PBEsol gives a neutral Al-on-Ni antisite defect (site 1 of 2) in Ni<sub>2</sub>CuAl<sub>3</sub> in #11 (24-atom cell) a density of states N(E) averaged over approximately E<sub>F</sub> ± 0.4 eV of 0.251 states/eV per atom.

HISS predicts that a neutral interstitial N atom in Rh<sub>3</sub>Pt in #221 (32-atom cell) has a density of states N(E) averaged over approximately E<sub>F</sub> ± 0.4 eV of 0.998 states/eV per atom.

PBEsol gives a Ti substitutional on Si in A15 Mo<sub>3</sub>Si in #223 (1 in 8) a density of states N(E) averaged over approximately E<sub>F</sub> ± 0.4 eV of 0.527 states/eV per atom.

r2SCAN predicts that Au2AgCuIn2 in P-4m2 has a density of states N(E) averaged over approximately E<sub>F</sub> ± 0.4 eV of 0.363 states/eV per atom.

HSE06 predicts that a Ti substitutional on vanadium (4-fold site) in V<sub>3</sub>C<sub>2</sub> in #63 (1 in 18) has a density of states N(E) averaged over approximately E<sub>F</sub> ± 0.4 eV of 0.317 states/eV per atom.

AM05 predicts that Ti substituting for V (site 1 of 2) in V4MoRh5 in P4/mmm (25% Ti) has a density of states N(E) averaged over approximately E<sub>F</sub> ± 0.4 eV of 1.052 states/eV per atom.

rVV10 gives a Br substitutional on S (next to 3 Ta) in Ta<sub>2</sub>Sn<sub>3</sub>S<sub>2</sub>Se<sub>8</sub> in #156 (1 in 6) a density of states N(E) averaged over approximately E<sub>F</sub> ± 0.4 eV of 0.330 states/eV per atom.

HSE06 gives a Mo substitutional on Al in B2 RuAl in #221 (1 in 16) a density of states N(E) averaged over approximately E<sub>F</sub> ± 0.4 eV of 0.523 states/eV per atom.

MVS predicts that a neutral interstitial O atom in Nb<sub>2</sub>Cr in #139 (27-atom cell) has a density of states N(E) averaged over approximately E<sub>F</sub> ± 0.4 eV of 0.968 states/eV per atom.

r2SCAN+SOC predicts that La<sub>11</sub>ZrZn<sub>12</sub>Sn<sub>12</sub> in #162 has a density of states N(E) averaged over approximately E<sub>F</sub> ± 0.4 eV of 0.312 states/eV per atom.

PBEsol gives a Ge substitutional on B in BaScB<sub>2</sub>O<sub>6</sub> in #148 (1 in 8) a density of states N(E) averaged over approximately E<sub>F</sub> ± 0.4 eV of 0.426 states/eV per atom.

r2SCAN+rVV10 predicts that a neutral Mn-on-Ge antisite defect (site 1 of 3) in La<sub>2</sub>Cu<sub>3</sub>MnGe<sub>4</sub> in #115 (30-atom cell) has a density of states N(E) averaged over approximately E<sub>F</sub> ± 0.4 eV of 0.325 states/eV per atom, a spin polarisation near the Fermi level of 10.81 %, a total spin magnetic moment of the cell of 16.92 Bohr magnetons and a highest spin magnetic moment among all atomic sites of 4.107 Bohr magnetons.

HSE06 predicts that a neutral Sb-on-Mn antisite defect in Mn<sub>2</sub>Pd<sub>5</sub>Sb in #55 (32-atom cell) has a density of states N(E) averaged over approximately E<sub>F</sub> ± 0.4 eV of 0.308 states/eV per atom, a spin polarisation near the Fermi level of 1.00 %, a total spin magnetic moment of the cell of 4.977 Bohr magnetons and a highest spin magnetic moment among all atomic sites of 4.476 Bohr magnetons.

PBEsol predicts that La<sub>2</sub>YFe<sub>9</sub> in #166 has a density of states N(E) averaged over approximately E<sub>F</sub> ± 0.4 eV of 1.065 states/eV per atom, a spin polarisation near the Fermi level of -30.63 % and a highest spin magnetic moment among all atomic sites of 2.315 Bohr magnetons.

r2SCAN gives a Na substitutional on vanadium in hexagonal VB<sub>2</sub> (1 in 8) a density of states N(E) averaged over approximately E<sub>F</sub> ± 0.4 eV of 0.327 states/eV per atom.

PBEsol predicts that La<sub>2</sub>Pt<sub>3</sub>GaSi<sub>4</sub> in #115 has a density of states N(E) averaged over approximately E<sub>F</sub> ± 0.4 eV of 0.329 states/eV per atom.

r2SCAN+SOC predicts that Zr6PtGe2 in P31m has a density of states N(E) averaged over approximately E<sub>F</sub> ± 0.4 eV of 0.916 states/eV per atom.

r2SCAN predicts that a neutral interstitial F atom in SrCu<sub>3</sub>O<sub>4</sub> in #223 (32-atom cell) has a density of states N(E) averaged over approximately E<sub>F</sub> ± 0.4 eV of 0.415 states/eV per atom.

SG4 gives BaCaCuO3 in P-1 a density of states N(E) averaged over approximately E<sub>F</sub> ± 0.4 eV of 0.128 states/eV per atom.

LDA predicts that a neutral Y-on-Mg antisite in Mg2YAg in Cmcm (32-atom cell) has a density of states N(E) averaged over approximately E<sub>F</sub> ± 0.4 eV of 0.675 states/eV per atom.

r2SCAN gives an Al substitutional on Sn (next to 1 Ge and 3 Sn) in Sn<sub>5</sub>Ge<sub>7</sub> in #143 (1 in 15) a density of states N(E) averaged over approximately E<sub>F</sub> ± 0.4 eV of 0.123 states/eV per atom.

LDA gives an Ag substitutional on Ir (11-fold site) in Sc<sub>2</sub>Hf<sub>2</sub>Ir<sub>3</sub> in #166 (1 in 21) a density of states N(E) averaged over approximately E<sub>F</sub> ± 0.4 eV of 0.449 states/eV per atom.

r2SCAN predicts that TiCo<sub>2</sub>P<sub>2</sub> in #164 has a density of states N(E) averaged over approximately E<sub>F</sub> ± 0.4 eV of 0.683 states/eV per atom.

SOGGA gives Sb substituting for S in Pt4SSe6Te in P1 (1 in 4) a density of states N(E) averaged over approximately E<sub>F</sub> ± 0.4 eV of 0.290 states/eV per atom.

rev-vdW-DF2 predicts that Ru17PtRh6 in C2 has a density of states N(E) averaged over approximately E<sub>F</sub> ± 0.4 eV of 0.952 states/eV per atom.

r2SCAN+SOC gives an Au substitutional on Nb (site 2 of 2) in NbIr in #51 (1 in 12) a density of states N(E) averaged over approximately E<sub>F</sub> ± 0.4 eV of 0.744 states/eV per atom.

PBEsol gives a neutral Mo vacancy in NbW<sub>3</sub>MoC<sub>5</sub> in #156 (40-atom cell) a density of states N(E) averaged over approximately E<sub>F</sub> ± 0.4 eV of 0.311 states/eV per atom.

r2SCAN+rVV10 predicts that a Pt substitutional on Ru (next to 6 Ru and 8 Ti) in ScTi<sub>2</sub>Ru<sub>3</sub> in #123 (1 in 12) has a density of states N(E) averaged over approximately E<sub>F</sub> ± 0.4 eV of 0.279 states/eV per atom.

vdW-DF3-opt2 predicts that Hf<sub>2</sub>Ge in #140 has a density of states N(E) averaged over approximately E<sub>F</sub> ± 0.4 eV of 0.447 states/eV per atom.

PBEsol predicts that a neutral Fe vacancy (14-fold site) in Ti<sub>3</sub>Fe<sub>4</sub>Ga in #123 (32-atom cell) (remark: doubtful: a label or description may not fit the structure that was computed) has a density of states N(E) averaged over approximately E<sub>F</sub> ± 0.4 eV of 0.826 states/eV per atom.

r2SCAN+D3(BJ)-ATM+SOC gives AuIn<sub>3</sub>SnSb in #25 a density of states N(E) averaged over approximately E<sub>F</sub> ± 0.4 eV of 0.470 states/eV per atom.

r2SCAN gives Ta<sub>5</sub>WMo<sub>6</sub> in #71 a density of states N(E) averaged over approximately E<sub>F</sub> ± 0.4 eV of 0.597 states/eV per atom.